Calculated properties

crystal & space group & functional & remark & result \\
\hline
CsYO2 & P63/mmc & r2SCAN meta-GGA & without LO-TO splitting & top optical phonon 497 cm⁻¹ \\
AgHgAuS$_2$ & #15 & r²SCAN+rVV10 & - & density 8.32 g/cm³; cohesive energy 2.93 eV/atom \\